According to HSE06 on r2SCAN geometries, a Ga atom (bonded to 4 O; 3.93 Å from the defect) at interstitial H (charge -1; as a hydroxyl; nearest metals Zn at 2.3 Å, Ga at 2.3 Å, In at 2.5 Å, Ga at 2.8 Å and In at 2.8 Å) in a-InGaZnO4 obtained at a quenching rate of 3 K ps⁻¹ (remark: such values missed their lab check; a learned potential made the glass; it may ionize in a larger cell; metals trap two of the electrons, and in HSE06 such forms are almost never as stable as charge +1) has a quadrupole coupling C_Q of ⁷¹Ga of -12.7 MHz.

According to r²SCAN, a Ga atom (bonded to 5 O at 1.87 to 2.03 Å) in a-InGaZnO (In:Ga:Zn = 2:1:1) (non-defective cell, melt-quench realization 4) (remark: such values missed their lab check; a learned potential made the glass) has a quadrupole coupling C_Q of ⁷¹Ga of -6.1 MHz and a field-gradient asymmetry η of 0.80.

According to HSE06 on r2SCAN geometries, a Ga atom (bonded to 4 O; 3.39 Å from the defect) at an O vacancy holding one H (charge -1; as H on metal; the missing O was bonded to 1 In and 2 Ga; nearest metals Ga at 1.9 Å, In at 2.0 Å, Ga at 2.4 Å, Ga at 3.4 Å and Ga at 3.6 Å) in amorphous ternary oxide containing indium and gallium in a mole ratio of 1 to 5 (remark: such values missed their lab check; a learned potential made the glass; metals trap two of the electrons, and in HSE06 such forms are almost never as stable as charge +1) has a quadrupole coupling C_Q of ⁷¹Ga of 19.9 MHz.

According to HSE06 on r2SCAN geometries, a Ga atom (bonded to 5 O; 3.51 Å from the defect) at an O vacancy (charge 0; the missing O was bonded to 3 Ga; nearest metals Ga at 1.5 Å, Ga at 1.7 Å, Ga at 2.0 Å, Ga at 2.8 Å and Ga at 3.1 Å) in Ga2O3 (amorphous) (remark: such values missed their lab check; a learned potential made the glass) has a quadrupole coupling C_Q of ⁷¹Ga of 23.0 MHz.

At the LAK on r2SCAN geometries level, a Ga atom (with a share of the trapped electrons; neighbours O at 1.83, 1.90 and 1.95 Å; nearest metal Zn at 2.44 Å; 2.75 Å from the defect) at an O vacancy holding one H (charge -1; as H on metal; the missing O was bonded to 2 Ga and 1 Zn; nearest metals Ga at 1.8 Å, Zn at 1.9 Å, Ga at 2.7 Å, Ga at 3.1 Å and Ga at 3.4 Å) in a-InGaZnO (In:Ga:Zn = 1:1:4) (remark: such values missed their lab check; a learned potential made the glass; it may ionize in a larger cell; metals trap two of the electrons, and in HSE06 such forms are almost never as stable as charge +1) shows a quadrupole coupling C_Q of ⁷¹Ga of -18.7 MHz and a field-gradient asymmetry η of 0.54.

At the LAK on r2SCAN geometries level, a Ga atom (bonded to 5 O at 1.87 to 2.15 Å) in a-InGaZnO (In:Ga:Zn = 1:4:1) (non-defective cell, melt-quench realization 1) (remark: such values missed their lab check; a learned potential made the glass) shows a quadrupole coupling C_Q of ⁷¹Ga of 14.7 MHz.

At the r²SCAN level, a Ga atom (bonded to 4 O; 3.85 Å from the defect) at an O vacancy holding one H (charge +1; as H on metal; the missing O was bonded to 3 Ga; nearest metals Ga at 1.8 Å, Ga at 2.2 Å, Ga at 2.4 Å, Ga at 3.3 Å and Ga at 3.5 Å) in amorphous Ga-Zn oxide (Ga:Zn = 5:1) (remark: such values missed their lab check; a learned potential made the glass) shows a quadrupole coupling C_Q of ⁷¹Ga of 22.2 MHz and a field-gradient asymmetry η of 0.74.

According to LAK on r2SCAN geometries, a Ga atom (bonded to 4 O; 3.04 Å from the defect) at an O vacancy (charge +2; the missing O was bonded to 1 In and 3 Ga; nearest metals Ga at 2.2 Å, In at 2.3 Å, Ga at 2.5 Å, Ga at 2.6 Å and Ga at 3.0 Å) in amorphous In-Ga-Zn oxide (In:Ga:Zn = 1:3:2) (remark: such values missed their lab check; a learned potential made the glass) has a quadrupole coupling C_Q of ⁷¹Ga of 12.4 MHz.

At the LAK on r2SCAN geometries level, a Ga atom (bonded to 4 O at 1.79 to 1.87 Å) in amorphous In-Ga-Zn oxide (In:Ga:Zn = 1:3:6) (defect-free, quenched sample 3) (remark: such values missed their lab check; a learned potential made the glass) shows a quadrupole coupling C_Q of ⁷¹Ga of -15.5 MHz.

According to r²SCAN, a Ga atom (bonded to 4 O at 1.85 to 1.90 Å) in a-InGaZnO (In:Ga:Zn = 3:1:2) (non-defective cell, melt-quench realization 1) (remark: such values missed their lab check; a learned potential made the glass) has a quadrupole coupling C_Q of ⁷¹Ga of -16.3 MHz and a field-gradient asymmetry η of 0.82.

According to HSE06 on r2SCAN geometries, a Ga atom (bonded to 4 O; 3.97 Å from the defect) at an O vacancy (charge +2; the missing O was bonded to 2 In and 2 Zn; nearest metals Zn at 1.7 Å, In at 2.6 Å, Ga at 3.0 Å, Zn at 3.1 Å and Zn at 3.2 Å) in a-InGaZnO (In:Ga:Zn = 1:1:2) (remark: such values missed their lab check; a learned potential made the glass; includes a lasting rearrangement of the glass; the sign means little, as η is near 1) has a quadrupole coupling C_Q of ⁷¹Ga of 10.7 MHz.

According to LAK on r2SCAN geometries, a Ga atom (bonded to 5 O; 3.77 Å from the defect) at interstitial H (charge -1; as H on metal; nearest metals Ga at 1.8 Å, In at 1.8 Å, In at 2.9 Å, Ga at 3.0 Å and Ga at 3.3 Å) in amorphous ternary oxide containing indium and gallium in a mole ratio of 2 to 1 (remark: such values missed their lab check; a learned potential made the glass; usually not the lowest form at this charge) has a quadrupole coupling C_Q of ⁷¹Ga of -23.7 MHz.

According to r²SCAN, a Ga atom (bonded to 4 O; 3.49 Å from the defect) at interstitial H (charge -1; as H on metal; nearest metals Zn at 1.6 Å, Zn at 1.9 Å, Ga at 2.2 Å, Ga at 3.0 Å and Ga at 3.1 Å) in amorphous ternary oxide containing gallium and zinc in a mole ratio of 1 to 1 (remark: such values missed their lab check; a learned potential made the glass; usually not the lowest form at this charge) has a quadrupole coupling C_Q of ⁷¹Ga of -10.3 MHz and a field-gradient asymmetry η of 0.11.

At the r2SCAN with semicore states level, a Ga atom (bonded to 4 O at 1.83 to 1.87 Å) in amorphous ternary oxide containing indium and gallium in a mole ratio of 1 to 2 (non-defective cell, melt-quench realization 2) (remark: such values missed their lab check; a learned potential made the glass) shows a quadrupole coupling C_Q of ⁷¹Ga of 9.3 MHz.

At the HSE06 on r2SCAN geometries level, a Ga atom (bonded to 4 O; 2.86 Å from the defect) at an O vacancy (charge +2; the missing O was bonded to 2 In and 1 Ga; nearest metals In at 2.5 Å, In at 2.6 Å, Ga at 2.9 Å, Ga at 3.1 Å and In at 3.5 Å) in amorphous In-Ga oxide (In:Ga = 3:1) (remark: such values missed their lab check; a learned potential made the glass) shows a quadrupole coupling C_Q of ⁷¹Ga of -9.5 MHz.

According to HSE06 on r2SCAN geometries, a Ga atom (bonded to 5 O; 3.70 Å from the defect) at an O vacancy holding one H (charge -1; as H on metal; the missing O was bonded to 1 Ga and 3 Zn; nearest metals Zn at 1.7 Å, Zn at 1.8 Å, Zn at 2.3 Å, Ga at 2.8 Å and In at 3.5 Å) in a-InGaZnO (In:Ga:Zn = 1:2:1) (remark: such values missed their lab check; a learned potential made the glass; metals trap two of the electrons, and in HSE06 such forms are almost never as stable as charge +1; the sign means little, as η is near 1) has a quadrupole coupling C_Q of ⁷¹Ga of -9.3 MHz.

At the r2SCAN with semicore states level, a Ga atom (bonded to 4 O at 1.79 to 1.86 Å) in amorphous Ga-Zn oxide (Ga:Zn = 1:2) (defect-free, quenched sample 2) (remark: such values missed their lab check; a learned potential made the glass) shows a quadrupole coupling C_Q of ⁷¹Ga of -13.0 MHz.

At the LAK on r2SCAN geometries level, a Ga atom (bonded to 4 O; 2.50 Å from the defect) at interstitial H (charge -1; as H on metal; nearest metals Zn at 1.8 Å, In at 1.8 Å, Ga at 2.5 Å, Ga at 3.1 Å and In at 3.2 Å) in a-InGaZnO (In:Ga:Zn = 2:2:1) (remark: such values missed their lab check; a learned potential made the glass; usually not the lowest form at this charge) shows a quadrupole coupling C_Q of ⁷¹Ga of -13.4 MHz.

At the LAK on r2SCAN geometries level, a Ga atom (bonded to 4 O at 1.81 to 1.91 Å) in amorphous In-Ga-Zn oxide (In:Ga:Zn = 3:1:1) (defect-free, quenched sample 3) (remark: such values missed their lab check; a learned potential made the glass) shows a quadrupole coupling C_Q of ⁷¹Ga of 16.6 MHz.

According to HSE06 on r2SCAN geometries, a Ga atom (bonded to 4 O and 1 H; to 5 O without the defect; 1.91 Å from the defect) at an O vacancy holding two H (charge 0; as two H on metals; the missing O was bonded to 1 In and 2 Ga; nearest metals Ga at 1.9 Å, Ga at 2.0 Å, In at 2.2 Å, In at 3.2 Å and Ga at 3.2 Å) in amorphous In-Ga oxide (In:Ga = 1:1) (remark: such values missed their lab check; a learned potential made the glass) has a quadrupole coupling C_Q of ⁷¹Ga of -21.5 MHz.